Computed values

1. near-interface O_As in an Al2O3/In0.5Ga0.5As(001) stack with an As-terminated In0.5Ga0.5As surface, 4.4 Å from interface 1 toward the In0.5Ga0.5As bulk, top As-terminated (001) In0.5Ga0.5As/Al2O3 boundary, bonds to 2 Ga + 2 In: HSE06 (remark: one site in one model; shallow levels aren't counted; includes a wider rearrangement of the stack) thermodynamically stable charge state for E_F at the In0.5Ga0.5As valence band maximum 1 e, most stable defect charge when the Fermi energy is at the bottom of the In0.5Ga0.5As conduction band -1 e